DFT results

Q: What does DFT (r2SCAN) give for BeCd$_3$S$_3$Se [#156] (at a pressure of 1 GPa)?
A: The volume is 23 Å³/atom.

Q: What does DFT (PBEsol) give for Mg$_4$SiGeO$_8$ [#82]?
A: The volume is 12 Å³/atom.